a-SiO2 (4.1 OH/nm²), band of the symmetric Si-C stretch of CH3 bonded to Si (mixed with the motion of the slab's own bonds; symmetric Si-O stretch of O bonded to two Si; one mode per cell) at the reacting site after the step O-H* + SiMe3(NMe2) → O-SiMe2(NMe2)* + CH4, computational cell 1.5 nm² in area by r²SCAN+rVV10 (remark: one small patch, and a learned potential made the glass; noisy force constants; the product may have lower forms; less sure, as it couples to atoms that were held) => contrib. of named motion to band 19 %